Calculated properties

## monoclinic Ga3Al3P2As4 (space group Pm, no. 6)
HSE06 results
calculated largest energy gap near the Fermi level: 1.921 eV
calculated electronic gap between occupied and empty levels: 1.921 eV

## Hf-Pd-In compound HfPd2In, thin film exposing the (110) face, thickness ~10 Å, Mg replacing the outermost In atoms
PBEsol results
mean NN distance: 2.699 Å
vertical height h between the lowest and highest atoms: 7.093 Å
nearest-neighbor distance between a substituted site and the rest of the film: 2.828 Å

## monoclinic ordered NbPtS3Te0.5Se0.5 (space group Cm, no. 8)
r²SCAN+D3(BJ) results
cell volume per atom: 20.2 Å^3/atom

## tetragonal Zr-Al compound Zr4Al (110) (space group I4/m, no. 87), t_film = 9.9 Å
r2SCAN results
surface energy σ: 2.05 J/m2

## Sc2Ti2Ni8Al3Ga (space group Cm)
PBEsol results
cell volume per atom: 13.5 Å^3/atom

## rhombohedral ordered AlP0.2As0.2Sb0.6 (space group R3m, no. 160), Zn atom occupying an Al lattice site (next to 3 P and 1 Sb), 1 in every 20 substituted
HSE06 results
remark: doubtful: it includes the strain energy of another functional's geometry
substitution energy: 0.86 eV

## trigonal ZrMo2O8 (zirconium molybdenum oxide) (space group P-3m1, no. 164), Pd atom occupying a Mo lattice site, with 16.7% palladium
HSE06+D3 results
length of lattice vector a: 5.822 Å
unit-cell edge length c: 6.233 Å
doped-site bond distance d_avg, averaged over the 4 nearest neighbours: 1.778 Å
ΔV/V (per-atom volumes): 1.033 %

## tetragonal Sc-V-Ga compound ScV2Ga4 (101) (space group I4/mmm, no. 139), t_film = 16.0 Å
PBEsol results
surface energy σ: 1.77 J/m2

## monoclinic V-Mo compound V10Mo (001) (space group C2/m, no. 12), t_film = 5.6 Å
r2SCAN results
calculated VBM–CBM gap: 0.00 eV

## orthorhombic CaPdZn2Ge (calcium palladium zinc germanide) (space group Imm2, no. 44), (100) surface, t_film = 8.3 Å
PBEsol results
calculated VBM–CBM gap: 0.00 eV

## Ti3Co2 (space group P4/mmm), Ni substituting for Co (13-fold site), 1 in 16
r2SCAN results
density of states within about 0.4 eV of the Fermi energy: 0.810 states/eV per atom
spin polarisation of the electronic states near the Fermi level: 31.12 %
maximum spin magnetic moment on a single atom: 1.387 μ_B

## tetragonal Pt-Ag compound Pt5Ag4 (space group I4/mmm, no. 139)
r2SCAN results
length of lattice vector a: 8.569 Å
unit-cell edge length c: 3.925 Å
calculated density: 16.22 g/cm3
mean NN distance: 2.809 Å
mean bond length at the Pt site for 12-fold coordination: 2.826 Å